Simulation summary

TASK run on YNi2Ge2 (space group I4/mmm) (remark: not checked against measurements) finished: ρ₀λ product along a (constant mean free path approximation) = 12.3 ×10⁻¹⁶ Ω m², ρ₀λ product along c (constant mean free path approximation) = 9.75 ×10⁻¹⁶ Ω m², orientation-averaged ρ₀λ figure of merit in the constant-mean-free-path approximation = 11.3 ×10⁻¹⁶ Ω m²
r2SCAN run on Y:ZrO₂ in the antipolar Pbca phase, 6.25 cation% Y, with compensating V_O on 1.56% of O sites, -1% biaxial strain relative to the polar phase's (111) plane, lowest-energy orientation for this phase, one Zr₃₀Y₂O₆₃ SQS cell (remark: not checked against measurements) finished: energy above the polar Pca2_1 film = -6.2 meV per formula unit
BEEF-vdW on rev-vdW-DF2 geometries run on hydroxylated α-Al2O3(0001), with 15.3 bridging OH per nm², ordered monolayer of the aminosilane C22H49NSi (O-H* + R-SiMe2(NMe2) → O-SiMe2R* + HNMe2, R = octadecyl), 2.04 molecules per nm², 2 per cell (remark: not checked against measurements) finished: energy change per molecule on reaction of the gas with the uncoated surface (negative if energy is released) = -1.20 eV
LAK on r2SCAN geometries run on amorphous indium gallium zinc oxide with an atomic ratio of In:Ga:Zn = 2:1:2, O atom (bonded to 1 In, 1 Ga and 2 Zn; 3.98 Å from the defect) at interstitial H (charge -1; as H on metal; nearest metals In at 1.8 Å, In at 2.0 Å, In at 3.0 Å, Ga at 3.0 Å and Zn at 3.2 Å) (remark: such values missed their lab check; a learned potential made the glass; usually not the lowest form at this charge) finished: ¹⁷O NMR quadrupolar coupling parameter C_Q = 3.26 MHz